Computed values

At the r2SCAN+rVV10 level, NiCoSe2 [P-4m2] shows an exfoliation energy (E_exf) of 28.5 meV Å⁻², a per-atom exfoliation energy of 97 meV/atom, a monolayer DOS at EF of 0.37 per eV per atom, a monolayer work function of 4.71 eV and a single-layer total magnetization of 0.10 μB per formula unit.
According to r2SCAN+rVV10, BaOs2F12 [P-1, #2] has an exfoliation energy (E_exf) of 17.1 meV Å⁻², a per-atom exfoliation energy of 27 meV/atom, an ionization potential of the 2D sheet of 8.69 eV and an electron affinity (EA) of a single layer of 6.48 eV.